Calculated properties

Q: What does transition-state theory on RPBE with r2SCAN+rVV10's prefactor give for Ru/Pt(100), single adatom at a close-packed step (remark: the same calculation in r2SCAN+rVV10 missed its lab check on barriers)?
A: The rate per path of descending the step by a hop (25 °C) is 1.5e-07 s⁻¹, the rate per path of descending the step by a hop (100 °C) is 0.0011 s⁻¹, the rate per path of descending the step by a hop (250 °C) is 30 s⁻¹ and the rate per path of descending the step by a hop (400 °C) is 8500 s⁻¹.

Task: estimate the PBEsol ΔSCF on HSE06 geometries result for an O atom (bonded to 1 Si at 1.64 Å and 2 Zr at 2.13 to 2.23 Å; 4.9 Å from the defect's centre; 0.1 Å into the amorphous ZrO2 from the interface) at an O vacancy (charge +1; spin moment 1 μB; 2.8 Å into the amorphous ZrO2 from the interface) in a stack of amorphous ZrO2/amorphous SiO2 heterostructure (remark: atoms' shifts narrowly missed their lab check; one small model of the interface; the mean of any spin-split line; includes a wider rearrangement of the stack; atoms move off their sites).
Answer: core-level O 1s binding-energy shift (relative to the same atom without the defect) 0.84 eV